When a neutral Sb vacancy in CsRbAgSb (cesium rubidium silver antimonide) [P2_1/m] (32-atom supercell) is calculated with PBEsol (remark: doubtful), the M_tot per cell is 0.250 Bohr magnetons and the maximum spin magnetic moment on a single atom is 0.014 Bohr magnetons. We ran PBEsol+SOC on a neutral Sb vacancy (site 1 of 2) in B2PSb [R3m] (32-atom supercell) and found that its M_tot per cell is 0.998 Bohr magnetons, its maximum spin magnetic moment on a single atom is 0.268 Bohr magnetons and its largest orbital moment magnitude on any atom is 0.000 Bohr magnetons. We ran r2SCAN+D3(BJ) on a neutral Cl vacancy (site 2 of 2) in Cs2NbOCl5 [I4mm] (36-atom supercell) and found that its M_tot per cell is 1 Bohr magnetons and its maximum spin magnetic moment on a single atom is 0.268 Bohr magnetons. When a Sb dopant on a Te site (site 4 of 6) in ordered Mg0.25Cd0.625Hg0.125Te [Cm] (doped with 6.25% antimony) is calculated with PBEsol (remark: doubtful: the moment doesn't fit the electron count, so bands are partly filled on this k-mesh), the M_tot per cell is 0.555 Bohr magnetons and the maximum spin magnetic moment on a single atom is 0.117 Bohr magnetons. When a Si dopant on an Al site in AgAlSe2 (silver aluminum selenide) [P4_2/m] (1 out of 8) is calculated with LDA, the M_tot per cell is 1 Bohr magnetons and the maximum spin magnetic moment on a single atom is 0.266 Bohr magnetons. When a neutral Nb vacancy in Ba2AlNbO6 [P4/mmm] (40-atom cell) is calculated with WC, the M_tot per cell is 5 Bohr magnetons and the maximum spin magnetic moment on a single atom is 0.363 Bohr magnetons. We ran PBEsol on As substituting for Te in Mg3Se2Te [Cc] (1 in 8) and found that its M_tot per cell is 1 Bohr magnetons and its maximum spin magnetic moment on a single atom is 0.356 Bohr magnetons. When Al substituting for Hf in HfS3 [P21/m] (1 in 8) is calculated with LDA, the M_tot per cell is 0.961 Bohr magnetons and the maximum spin magnetic moment on a single atom is 0.115 Bohr magnetons. When neutral Tc on the Cl site in CoTcCl6 (cobalt technetium chloride) [P-31m] (24-atom supercell) is calculated with rVV10 (remark: doubtful: the cell isn't fully relaxed), the M_tot per cell is 2 Bohr magnetons and the maximum spin magnetic moment on a single atom is 2.361 Bohr magnetons. When Nb substituting for Ti in TiCo2Al2 [I4/mmm] (1 in 5) is calculated with PBEsol, the M_tot per cell is 13.08 Bohr magnetons and the maximum spin magnetic moment on a single atom is 1.340 Bohr magnetons. We ran r2SCAN+rVV10 on a Cr dopant on a Ti site in Zr-Ti-Mo-Cu compound ZrTiMoCu [F-43m] (1 out of 8) (remark: doubtful) and found that its M_tot per cell is 3.34 Bohr magnetons. We ran r2SCAN+rVV10 on neutral Nb on the Y site in YNbO4 (yttrium niobium oxide) [P2/c] (24-atom supercell) and found that its M_tot per cell is 2 Bohr magnetons and its maximum spin magnetic moment on a single atom is 0.623 Bohr magnetons. When a neutral S vacancy (site 3 of 5) in ordered Hf0.75Zr0.25S1.25Te0.75 [Pm] (24-atom supercell) is calculated with rVV10 (remark: doubtful: the moment doesn't fit the electron count, so bands are partly filled on this k-mesh), the M_tot per cell is 1.194 Bohr magnetons and the maximum spin magnetic moment on a single atom is 0.135 Bohr magnetons. We ran EV93 on a P dopant on a Te site (4-fold site) in CsGdZnTe3 (cesium gadolinium zinc telluride) [Cmcm] (1 out of 18) and found that its M_tot per cell is 41 Bohr magnetons and its maximum spin magnetic moment on a single atom is 6.748 Bohr magnetons. We ran LDA on Bi substituting for Ti (site 2 of 2) in La4Ti3O12 [R-3] (1 in 6) and found that its M_tot per cell is 1 Bohr magnetons and its maximum spin magnetic moment on a single atom is 0.181 Bohr magnetons. We ran r2SCAN on a neutral In vacancy in InAl5PAs5 [P3m1] (48-atom supercell) and found that its M_tot per cell is 1.043 Bohr magnetons and its maximum spin magnetic moment on a single atom is 0.432 Bohr magnetons. We ran LDA on a Re dopant on a Ga site in delafossite CuGaO2 (doped with 25% rhenium) and found that its M_tot per cell is 2.013 Bohr magnetons and its maximum spin magnetic moment on a single atom is 1.645 Bohr magnetons. We ran r2SCAN on a neutral As vacancy (next to 4 Ga) in InGa3P2As2 [P3m1] (32-atom cell) (remark: doubtful) and found that its M_tot per cell is 0.450 Bohr magnetons and its maximum spin magnetic moment on a single atom is 0.057 Bohr magnetons. We ran PBEsol on a neutral I vacancy (site 2 of 3) in CsBe2I5 [C2] (32-atom cell) and found that its M_tot per cell is 1 Bohr magnetons. We ran vdW-DF-cx on a neutral Li vacancy in LiScTi2O6 (lithium scandium titanium oxide) [Pmc2_1] (40-atom supercell) and found that its M_tot per cell is 1 Bohr magnetons and its maximum spin magnetic moment on a single atom is 0.390 Bohr magnetons. We ran r2SCAN+D3(BJ)-ATM on a Mg dopant on a Li site in Li2BaAs2 (lithium barium arsenide) [I4/mmm] (1 out of 18) (remark: doubtful) and found that its M_tot per cell is 1 Bohr magnetons. We ran SCAN+rVV10 on W substituting for Si in cubic CaSiO3 perovskite [Pm-3m] (1 in 8) and found that its M_tot per cell is 2 Bohr magnetons. When a Bi dopant on a Pt site in L12 Fe3Pt [Pm-3m] (1 out of 8) is calculated with r2SCAN (remark: doubtful), the M_tot per cell is 73.26 Bohr magnetons. We ran EV93 on a Pt dopant on an Al site (site 2 of 2) in CaAl2O4 (calcium aluminum oxide) [P2_1/m] (doped with 6.25% platinum) and found that its M_tot per cell is 0.999 Bohr magnetons and its maximum spin magnetic moment on a single atom is 0.586 Bohr magnetons. When Co substituting for Pt (6-fold site) in RbPt2S3 [R-3m] (1 in 8) is calculated with r2SCAN, the M_tot per cell is 0.998 Bohr magnetons and the maximum spin magnetic moment on a single atom is 0.924 Bohr magnetons. We ran v2-sregTM on As substituting for O (next to 1 Sn and 2 Ti) in Sn2TiO4 [P42/mbc] (1 in 16) (remark: doubtful: the moment doesn't fit the electron count, so bands are partly filled on this k-mesh) and found that its M_tot per cell is 0.831 Bohr magnetons and its maximum spin magnetic moment on a single atom is 0.157 Bohr magnetons. We ran PBEsol on a Ga dopant on a Cd site (site 3 of 4) in Cd4Zn2SeTe5 [P1] (1 out of 8) (remark: doubtful: the moment doesn't fit the electron count, so bands are partly filled on this k-mesh) and found that its M_tot per cell is 0.555 Bohr magnetons and its maximum spin magnetic moment on a single atom is 0.120 Bohr magnetons. When neutral Fe on the Zn site (next to 4 Ni and 8 Zn) in Fe-Ni-Zn compound FeNiZn2 [P4mm] (32-atom supercell) is calculated with BEEF-vdW (remark: doubtful), the M_tot per cell is 23.74 Bohr magnetons. We ran PBEsol+SOC on N substituting for O (site 1 of 8) in MgAl10O16 [R3m] (1 in 16) and found that its M_tot per cell is 0.998 Bohr magnetons, its maximum spin magnetic moment on a single atom is 0.426 Bohr magnetons and its largest orbital moment magnitude on any atom is 0.001 Bohr magnetons. We ran r2SCAN on a neutral N vacancy (next to 1 Al and 3 Ga) in ordered Ga2.5Al0.5N2P [P3] (36-atom supercell) and found that its M_tot per cell is 1 Bohr magnetons and its maximum spin magnetic moment on a single atom is 0.092 Bohr magnetons. When a N dopant on an O site (site 5 of 6) in CdZn5O6 (cadmium zinc oxide) [Cm] (doped with 8.33% nitrogen) is calculated with LDA, the M_tot per cell is 1 Bohr magnetons and the maximum spin magnetic moment on a single atom is 0.525 Bohr magnetons. We ran PBEsol on an In dopant on a Ge site in Na2Ga2GeSe6 [Fdd2] (1 out of 4) (remark: doubtful: the moment doesn't fit the electron count, so bands are partly filled on this k-mesh) and found that its M_tot per cell is 0.552 Bohr magnetons and its maximum spin magnetic moment on a single atom is 0.069 Bohr magnetons.